According to HSE06, the (0001) surface of hexagonal La2O3 (top layer O, then La, from the bulk band edges) has an ionization potential (IP) of 6.31 eV.
At the HSE06 level, the (10-10) surface of trigonal Bi2Mg4O9 (space group P-3c1) (top layer O, then Mg2O, O, O and Bi2O, from the bulk band edges) shows an ionization potential (IP) of 7.64 eV.
According to HSE06, the (001) surface of monoclinic Cu2MgSSiTe3 (space group Cm) (top layer half a layer of Cu, then 2 Te, from the bulk band edges) has an ionization potential (IP) of 5.04 eV.
At the r2SCAN level, the (001) surface of triclinic CaNa2O7P2 (space group P-1) (top layer NaO, then O, from the bulk band edges) shows an ionization potential (IP) of 6.85 eV.
According to r2SCAN+rVV10, the (10-2) surface of monoclinic C4H4N4O2Zn (space group P2_1/c) (top layer H, then O, from the bulk band edges) has an ionization potential (IP) of 7.40 eV.
According to HSE06, the (01-12) surface of rhombohedral CoCr3Mg2S8 (space group R-3m) (top layer half a layer of Cr, then 2 S, from the bulk band edges) has an ionization potential (IP) of 6.76 eV.
According to r2SCAN+U, the (110) surface of orthorhombic BaF4OV (space group Fdd2) (top layer OF, then F, from the bulk band edges) has an ionization potential (IP) of 6.27 eV.
According to r2SCAN+rVV10, the (011) surface of triclinic PSSe3Y (space group P-1) (top layer Se, then S, from the bulk band edges) has an ionization potential (IP) of 6.06 eV.